First-principles data

1. Ca2HfTiO6 (R3): HSE06 calculated band gap Eg 5.62 eV
2. (COS)3(CO2)14 (P1): HSE06 calculated band gap Eg 6.11 eV
3. Ta2VC3 (P-3m1): HSE06 calculated band gap Eg 0.00 eV
4. LiSr4BiTe3 (Pbcm): DD-RSH-CAM with spin-orbit coupling calculated band gap Eg 1.70 eV